Simulation summary

orthorhombic Ta2Co3 (Fdd2, No. 43); r2SCAN meta-GGA; average Bader charge of Ta 1.19 e; average Bader charge of Co -0.79 e
PbBiO2(NO3) (Cm); r2SCAN+rVV10; average Bader charge of Pb 1.44 e; average Bader charge of Bi 1.95 e; average Bader charge of N 0.89 e; average Bader charge of O -0.86 e